Calculated properties

PBEsol on HSE06 geometries predicts that interstitial Ca in diamond cubic Si (Fd-3m) (charge +1, spin 1/2, about C3v symmetry, nucleus: Ca with 10 Si at 2.55 to 2.83 Å, part of the defect and with the most spin) (remark: probably depends on the cell's size; the isotropic part lacks core polarization) has an isotropic ⁴³Ca hyperfine coupling a of -0.28 MHz and an axial ⁴³Ca hyperfine coupling b (A∥ = a + 2b) of -0.35 MHz.